At the PBEsol against the same structure relaxed again level, BiSI (No. 164) (compare: structure) shows an E − E_ref (PBEsol, ref: lower-energy structure in the trial report) of 28 meV per atom.
At the PBEsol against the same structure level, UNi2P2 (uranium nickel phosphide) (No. 139) (compare: structure) shows an E − E_ref (PBEsol, ref: lower-energy structure in the trial report) of 20 meV per atom.
According to PBEsol against the same structure relaxed again, bixbyite-type Al2O3 (compare: structure) has an E − E_ref (PBEsol, ref: lower-energy structure in the trial report) of 35 meV per atom.
According to PBEsol against the same structure relaxed again, HfNiAs (hafnium nickel arsenide) (No. 160) (compare: structure) has an E − E_ref (PBEsol, ref: lower-energy structure in the trial report) of 70 meV per atom.
According to PBEsol against the same structure relaxed again, pyrite-type RhTe2 (compare: structure) has an E − E_ref (PBEsol, ref: lower-energy structure in the trial report) of 7 meV per atom.
According to PBEsol against the same structure relaxed again, SrO2 (strontium oxide) (No. 139) (compare: structure) has an E − E_ref (PBEsol, ref: lower-energy structure in the trial report) of 25 meV per atom.
According to PBEsol against the same structure relaxed again, intermetallic YAl2 (No. 141) (compare: structure) has an E − E_ref (PBEsol, ref: lower-energy structure in the trial report) of 153 meV per atom.